Computed values

compound; symmetry; system; theory; remark; result
triclinic Y3CuSe6; P-1, triclinic; -; DFT-r2SCAN; -; "density 5.278 g/cm³; mean distance to the nearest neighbour 2.624 Å; lattice constant a 4.279 Å; lattice constant b 6.969 Å; lattice constant c 8.762 Å; mean distance from the Se site to its first shell of neighbours 2.723 Å"
orthorhombic bismuth indate; Pnma, orthorhombic; -; DFT-r2SCAN; -; bulk modulus 149 GPa
orthorhombic C6H10N2O4; Ibam, orthorhombic; at 6 GPa; DD-r2SCANH; -; calculated band gap 3.2 eV
tetragonal Ta4Re3; I4/mmm, tetragonal; -; DFT-r2SCAN; -; "density 18.48 g/cm³; mean distance to the nearest neighbour 2.753 Å; lattice constant a 3.195 Å; lattice constant c 22.58 Å; mean distance from the Re site to its 8 nearest neighbours 2.760 Å"
tetragonal NbW6Al; P4/mmm, tetragonal; -; MACE-MPA-0 (machine-learned potential); -; "shear modulus (Hill average) 100.4 GPa; Young's modulus (Hill average) 270.8 GPa; elastic constant C11 440.8 GPa; elastic constant C12 235.2 GPa; elastic constant C13 228.5 GPa; elastic constant C33 426.5 GPa"
TiRu6Si5; Cmmm; -; MACE-MPA-0 (machine-learned potential); -; formation energy -0.7 eV/atom
tetragonal ordered NaIn0.5Al0.5Te2; I-4, tetragonal; -; DFT-PBEsol; -; "density 4.117 g/cm³; mean distance to the nearest neighbour 2.756 Å; lattice constant a 7.220 Å; lattice constant c 10.80 Å; mean distance from the Te site to its 4 nearest neighbours 2.900 Å"
tetragonal AgAuCdSiS4; I-4, tetragonal; -; GW (G0W0 from HSE06); -; calculated band gap 1.9 eV
tetragonal ordered Mg0.2Zn0.8S0.2Te0.8; I-4m2, tetragonal; -; DFT-PBEsol; -; electron effective mass 0.12 m_e
MgIn2S3; P-3m1; on the lattice of MgY2S3; PBEsol+U; -; density of states within about 0.2 eV of the Fermi level 0.367 states/eV per atom
P2-NaCoO2; P63/mmc; +4.5% shear strain between [1-100] and [0001]; DFT-PBEsol; -; "energy relative to the unstrained cell 3.554 meV/atom; shear stress 2.662 GPa"
rhombohedral ZrNb3Os; R3m, rhombohedral; -; DFT-PBEsol; -; volume 17 Å³/atom
rhombohedral GeSi4C2; R3m, rhombohedral; -; PET-OMAD-S (machine-learned potential); -; "shear modulus (Hill average) 70.79 GPa; Young's modulus (Hill average) 177.7 GPa; elastic constant C11 193.7 GPa; elastic constant C12 56.00 GPa; elastic constant C13 81.68 GPa; elastic constant C33 292.0 GPa"
tetragonal TiCrIr6; P4/mmm, tetragonal; -; DFT-PBEsol; -; bulk modulus 339 GPa
B2 cesium bromide; -; -2.4% biaxial strain in the (110) plane, other dimensions held; vdW-DF2; doubtful; hole mass (harmonic mean over directions) 1.305 m_e
tetragonal Co4Pt5; I4/mmm, tetragonal; -; DFT (LDA); -; "density of states within about 0.2 eV of the Fermi level 1.059 states/eV per atom; spin polarisation near the Fermi level -33.56 %; largest spin moment on one atom 1.767 μB"
rhombohedral CdMn3Se2Te2; R3m, rhombohedral; at 2 GPa; DFT-r2SCAN; not the ground state; magnetic moment 1.9 μB/atom
monoclinic ordered AuGaTe0.25Se1.75; Pm, monoclinic; -; DFT-PBEsol; -; hole mass (harmonic mean over directions) 0.454 m_e
monoclinic ordered Sr0.75Ca0.25O3; C2, monoclinic; +5.4% shear strain between [010] and [001]; DFT-PBEsol; -; "hole mass (harmonic mean over directions) 2.241 m_e; energy relative to the unstrained cell 2.212 meV/atom; shear stress 0.985 GPa"
cubic barium hexafluorostannate; Fm-3m, cubic; -; PET-MAD-S 1.6+D3(BJ) (machine-learned potential); -; volume 24 Å³/atom
rhombohedral NbSeSH; R3m, rhombohedral; -; PBEsol+DMFT; -; "largest lasting moment of a d shell in the paramagnet 0.020 μB; largest instantaneous moment of a d shell 1.652 μB"
monoclinic Co3Cu3Sn2; Pm, monoclinic; -; MACE-MPA-0 (machine-learned potential); doubtful: it relaxed to a cell whose proportions differ from the given one's by over 8%; volume 13 Å³/atom
monoclinic In8Al2P8BiSb; Pm, monoclinic; +2% biaxial strain in the (010) plane; DFT-PBEsol; -; volume 27 Å³/atom
orthorhombic Ni4Ru3Al; Pmmm, orthorhombic; +0.75% biaxial strain in the (001) plane; WC; -; density of states within about 0.2 eV of the Fermi level 1.207 states/eV per atom